DFT results

Mg2TiRh4In [P4/mmm]
functional: DFT (r2SCAN)
In 5p orbital occupancy per atom: 2.5
normalized first moment of the occupied In 5p projected density of states about E$_{F}$: -3.39 eV

IrTeSe [P3m1, no. 156]
functional: r2SCAN+rVV10
bulk modulus B$_{0}$: 68 GPa

Sm$_{4}$Pd$_{4}$Si$_{3}$ (samarium palladium silicide) [C2/c, no. 15]
functional: DFT (r2SCAN)
Sm 5d orbital occupancy per atom: 2.1
normalized first moment of the occupied Sm 5d projected density of states about E$_{F}$: -2.59 eV
Pd 4d orbital occupancy per atom: 9.2
normalized first moment of the occupied Pd 4d projected density of states about E$_{F}$: -3.81 eV
Si 3p orbital occupancy per atom: 3.0
normalized first moment of the occupied Si 3p projected density of states about E$_{F}$: -2.91 eV

K3Cr3TiO8 [R-3m]
functional: r2SCAN+U
K 3p orbital occupancy per atom: 5.9
occupied K 3p band center relative to the valence band maximum: -13.39 eV
Cr 3d orbital occupancy per atom: 4.1
occupied Cr 3d band center relative to the valence band maximum: -2.05 eV
Ti 3d orbital occupancy per atom: 1.9
occupied Ti 3d band center relative to the valence band maximum: -4.00 eV

Ba$_{3}$Cu$_{2}$O$_{6}$ (barium copper oxide) [I4/mmm, no. 139]
functional: DFT (r2SCAN)
enthalpy of formation: -1.88 eV atom⁻¹

intermetallic Mg$_{2}$RhAu$_{5}$ [Pbam, no. 55]
functional: DFT (r2SCAN)
electronic density of states N(E$_{F}$) with SO coupling: 0.19 per eV per atom

intermetallic La$_{3}$Ni$_{4}$Cu$_{2}$ [C2/m, no. 12]
functional: DFT (r2SCAN)
La 5d partial density of states at the Fermi level per eV per La atom: 0.94
La 4f partial density of states at the Fermi level per eV per La atom: 0.077
Ni 3d partial density of states at the Fermi level per eV per Ni atom: 0.50
Cu 3d partial density of states at the Fermi level per eV per Cu atom: 0.15

MnSn$_{2}$Se$_{3}$ (manganese tin selenide) [Pnma, no. 62]
functional: r2SCAN+rVV10
VB1–VB2 splitting in the spin channel of the VBM: 0.00 eV

Ba$_{3}$(UO$_{2}$)$_{2}$(As$_{2}$O$_{7}$)(AsO$_{4}$)$_{2}$ [C2/c, no. 15]
functional: DFT (r2SCAN)
distance between the nearest arsenic and oxygen atoms: 1.66 Å
distance between the nearest uranium and oxygen atoms: 1.79 Å
distance between the nearest barium and oxygen atoms: 2.69 Å

BaNiSn2Ge [I4mm]
functional: DFT (r2SCAN)
average Bader charge of Ba: 1.21 e
average Bader charge of Ni: -0.50 e
average Bader charge of Sn: -0.06 e
average Bader charge of Ge: -0.58 e

HoRuSi (holmium ruthenium silicide) [Pnma, no. 62]
functional: DFT (r2SCAN)
shear modulus μ: 57.6 GPa
elastic modulus (E): 153 GPa
Poisson's ratio: 0.32
calculated density: 9.28 g cm⁻³
bulk modulus: 143 GPa
universal anisotropy index A^U: 0.65

Sm-type gadolinium
functional: DFT (r2SCAN)
Gd 5d orbital occupancy per atom: 2.1
normalized first moment of the occupied Gd 5d projected density of states about E$_{F}$: -1.13 eV
Gd 4f orbital occupancy per atom: 7.0
normalized first moment of the occupied Gd 4f projected density of states about E$_{F}$: -5.74 eV